Formula & Space group & System & Method & Remark & Result \\
\hline
Au2AgGa & P-6m2 & - & SevenNet-l3i5 (machine-learned potential) & doubtful: it relaxed to a cell whose proportions differ from the given one's by over 8% & B$_{0}$ 95 GPa \\
nordenskiöldine (CaB$_{2}$SnO$_{6}$) & - & at 4 GPa & PBE & - & calculated bandgap 4.03 eV \\